Simulation summary

1. PdAl5 in I4/mcm, Zn substituting for Pd, 1 in 8: r²SCAN (remark: doubtful) substitution energy 2.65 eV
2. Ta2NbMo2S10 in P1, substitutional antimony impurity at the sulfur site (SbS) (site 5 of 10), 1 in 20: SOGGA (remark: doubtful: it includes the strain energy of another functional's geometry) substitution energy 2.00 eV
3. V2CoPd in P4/mmm, substitutional silver impurity at the palladium site (Ag_Pd), 1 in 8: r2SCAN+SOC (remark: doubtful: it includes the strain energy of another functional's geometry) substitution energy 1.28 eV
4. Sr2SnI6 in R-3m, substitutional indium impurity at the tin site (InSn), 1 in 4: PET-OMat-S (machine-learned potential) (remark: doubtful: it includes the strain energy of another functional's geometry) substitution energy 0.47 eV
5. Cu4ZnAl in C2/m, substitutional cadmium impurity at the zinc site (CdZn), 1 in 6: PET-OMat-S (machine-learned potential) substitution energy 0.70 eV
6. MgSc4ZnO8 in R3m, B substituting for Zn, 1 in 4: r²SCAN substitution energy 1.98 eV
7. rock-salt ThC, substitutional oxygen impurity at the carbon site (OC), 1 in 16: SevenNet-0 (machine-learned potential) substitution energy -5.40 eV
8. L12 Ni3Ge in Pm-3m, substitutional cobalt impurity at the germanium site (CoGe), 1 in 8: BEEF-vdW (remark: doubtful: it includes the strain energy of another functional's geometry) substitution energy 1.67 eV
9. 6H-BaRuO3, substitutional phosphorus impurity at the oxygen site (PO) (site 2 of 2), 1 in 18: PBEsol substitution energy 4.20 eV
10. Mg3Rh3In in R-3m, substitutional copper impurity at the rhodium site (CuRh), 1 in 12: PBEsol substitution energy 0.81 eV
11. In3AlSb4 in Cm, substitutional bismuth impurity at the antimony site (BiSb) (site 6 of 8), 1 in 16: r²SCAN substitution energy 0.41 eV
12. CdSiP2 in I-42d, substitutional titanium impurity at the cadmium site (TiCd), 1 in 10: r²SCAN substitution energy -0.18 eV
13. Te in P3121, substitutional tin (SnTe), 1 in 27: r2SCAN+D3(BJ)+SOC (remark: doubtful: it includes the strain energy of another functional's geometry) substitution energy -0.01 eV
14. Mg9In2Sn in P4/mmm, Cd substituting for Mg (site 1 of 4), 1 in 36: HSE06 substitution energy 0.16 eV
15. Co2HfSi2 in I4/mmm, Ir substituting for Hf, 1 in 5: rMS-RPBEl (remark: doubtful: it includes the strain energy of another functional's geometry) substitution energy 3.61 eV
16. Cs2Cu2ZrTe4 in C222, substitutional scandium impurity at the zirconium site (ScZr), 1 in 4: PBEsol substitution energy 0.19 eV